Calculated properties

Compound  Symmetry  Functional  Result
VOF3  P21/c  r²SCAN+rVV10  hole effective mass mh* at 12° from the (001) normal 8.0 m₀; hole effective mass at 12° from the a axis 15 m₀; effective mass of holes in the b direction 20 m₀
RbLiPbO2  C2/m  r²SCAN+rVV10  hole mass mh at 9 degrees from [101] 0.99 m₀; hole mass mh at 26 degrees from [10−1] 3.7 m₀; effective mass of holes in the b direction 7.1 m₀
NaMgCl3  R-3  DFT-r2SCAN  basal-plane hole effective mass 6.3 m₀; mh* along c 6.0 m₀
Li2ZnGeO4  Pc  DFT-r2SCAN  hole effective mass mh* at 13° from the (001) normal 2.5 m₀; hole effective mass at 13° from the a axis 4.4 m₀; effective mass of holes in the b direction 9.9 m₀
Rb2KPaS4  P2/m  r²SCAN+rVV10  effective mass of holes in the b direction 1.1 m₀; effective hole mass along a direction tilted 7° from the c axis 1.4 m₀; hole effective mass at 7° from the normal to the bc plane 1.9 m₀
CdGaSbTe  R3m  r²SCAN+rVV10  basal-plane hole effective mass 0.25 m₀; mh* along c 1.0 m₀
NaPb2InCl8  P2/m  r²SCAN+rVV10  hole mass mh at 16 degrees from [101] 0.50 m₀; hole mass mh at 18 degrees from [10−1] 1.8 m₀; effective mass of holes in the b direction 3.0 m₀
C20H14F2  P21/c  r²SCAN+rVV10  effective hole mass along a direction tilted 3° from the c axis 1.1 m₀; effective mass of holes in the b direction 2.1 m₀; hole effective mass at 3° from the normal to the bc plane 8.0 m₀